Calculated properties

InP(110) surface carrying 2.7 adsorbed bromine atoms per nm², with no adsorbates beforehand, removal of one surface atom as PBr3(g), 1.47 nm² slab cell
functional: RPBE//r2SCAN+rVV10
remark: not checked against measurements; a rebuilt layer, which a real surface needn't reach; an upper bound
ΔE_removal at the most favorable site found, with any ligands drawn from the surface: 3.02 eV

zero-bias junction of w-Al₀.₆₇Sc₀.₃₃N(0001) with Ti-terminated TiN(111) on both sides, 8 cation planes thick, ordered alloy with zigzag chains of the rarer cation, rock-salt TiN strained to fit the film, abrupt single-domain model, polarized from bottom to top, with one N vacancy in the layer of cation plane 5 from the bottom, one per 55 Å², neutral cell, planes counted from the interface that the polarization points away from
functional: r2SCAN+rVV10
remark: not checked against measurements; the electrode is strained by up to 5.6%
DOS at the Fermi level in cation layer 7: 0.0048 per eV per cation
DOS at the Fermi level in cation layer 8: 0.016 per eV per cation

interstitial O near the interface of amorphous Al2O3 on amorphous InGaZnO4, 1.5 Å into the amorphous InGaZnO4 from interface 2, bonded to 1 In + 2 O at charge +2, bonded to 1 Al + 1 Ga + 1 In + 1 Zn at charge -2
functional: HSE06
remark: one site in one model; shallow levels aren't counted; includes a wider rearrangement of the stack; its depth differs with its charge
q(EF = E_VBM), a-InGaZnO₄: 2 e
charge state of lowest formation energy at the conduction band minimum of amorphous InGaZnO₄: -2 e

a-In–Ga–Zn–O with cation ratio In:Ga:Zn = 3:2:1, Zn atom (bonded to 4 O; 3.51 Å from the defect) at an O vacancy (charge 0; the missing O was bonded to 2 In and 1 Ga; nearest metals In at 1.7 Å, In at 1.9 Å, Ga at 2.6 Å, Ga at 3.1 Å and Ga at 3.4 Å)
functional: r2SCAN
remark: not checked against measurements; a learned potential made the glass; with the core hole its sign may differ
initial-state contribution to the Zn 1s binding energy shift from the average over Zn atoms in the defect-free film: 0.09 eV
Zn 1s binding energy shift in the initial-state approximation, relative to the same atom without the defect: -0.06 eV

(0001) surface of β-Si₃N₄ bearing 6.0 NH₂ and 6.0 NH per square nanometer, band of the twist of SiH2 bonded to I and N (mixed with the bend of NH bonded to two Si; one mode per cell) at the reacting site after the step N-H* + SiH2I2 → N-SiH2I* + HI, 1.5 nm² per periodic cell
functional: PBEsol
remark: not checked against measurements; the product may have lower forms
infrared intensity I⊥ (per cell, field perpendicular to the surface plane): 58 km/mol

the gas-phase ligand exchange ZrF4 + SiH2I2 → ZrF3I + SiH2FI
functional: r2SCAN-D4//ωB97X-D3(BJ)
remark: not checked against measurements
298 K activation enthalpy for the singlet channel measured from the separated-reactant asymptote: 34.1 kJ/mol

bilayer of α-In2Se3-type In2Te3 (fourfold side down) in AbBcA AbBcA stacking, sites labeled bottom to top, uppercase for anions and lowercase for cations
functional: HSE06-D3(BJ) on r2SCAN+rVV10 geometries
remark: not checked against measurements; a layer's own planes slip at some shifts, so it may keep its form only by symmetry; sensitive to the layer spacing, which this method didn't relax
stacking energy relative to AbBcA BcCaB: 211.97 meV per unit cell

Na₂Si₂O₅ in the amorphous state, reaction Si-O + HF → Si-F + H-O of one molecule with one Si-O bond, at a typical Si–O–Si linkage of 128°, breaking bond 1.67 Å, target Si bonded to 4 O, leaving O to 2 Si
functional: r2SCAN on r2SCAN+rVV10 geometries
remark: barely checked against measurements; a learned potential made the glass; other bonds change too; probably about 0.2 eV too low, to judge by coupled cluster on molecules; the search is unsure in glasses with a metal; the highest of 2 saddles
energy of the transition state with respect to the separated reactants (free molecule and glass): 0.73 eV

gaseous SiF3(NCO), name: trifluoro(isocyanato)silane
functional: binary-encounter-Bethe (BEB) theory on G0W0 levels//ωB97X-D3(BJ)
remark: not checked against measurements
electron-impact total ionization cross section (TICS) at 200 eV: 8.69 Å²
electron-impact total ionization cross section (TICS) at 500 eV: 5.63 Å²
electron-impact total ionization cross section (TICS) at 1000 eV: 3.56 Å²

transition state of the gas-phase ligand metathesis of RuOF₄ with SiH₂I₂ yielding RuOF₃I and SiH₂FI, along the singlet reaction coordinate
functional: ωB97X-D3(BJ)
interatomic distance R(Ru-F) of the cleaving bond: 1.97 angstrom
Mayer bond order of the breaking Ru–F bond: 0.53
interatomic distance R(Si-I) of the cleaving bond: 2.53 angstrom
Mayer bond order of the breaking Si–I bond: 0.85
forming Ru–I bond length: 2.70 angstrom
Ru–I Mayer bond order (forming bond): 0.75

zinc-blende SZn, Cl_S-V_S associate, charge +1, atom: Cl with 4 Zn at 2.50 to 2.85 Å, part of the defect
functional: r2SCAN
Cl Bader charge q (ground state): -0.66 e

hydroxylated wurtzite ZnO(0001) (5.6 bridging OH/nm²), surface Zn atom (bonded to 4 O; 1.3 Å below the adsorbate-free surface's top heavy atom; one of 2 alike) beside reacted HCl (split into Cl (on Zn) and H (on O)), coverage 0.92 × 10¹⁴ cm⁻²
functional: r2SCAN on r2SCAN+rVV10 geometries
remark: the slab has an unscreened polarization field; other products may be lower
ground-state QTAIM charge of Zn: 1.28 e
Bader atomic charge q(Zn) in the core-hole final state, hole charge counted: 1.85 e
spread of initial-state Zn 2p3/2 binding-energy shifts over like sites (maximum minus minimum): 0.07 eV